Formula  Symmetry  System  Functional  Conduction band minimum below the vacuum level [eV]
YCuHfS4  Imma  (001)-oriented surface, top layer Hf2S4, then Cu, from the bulk band edges  r2SCAN  5.15
FeSn(PO4)2  P21/m  (10-1)-oriented surface, top layer 2 O, then SnO, from the bulk band edges  HSE06  4.29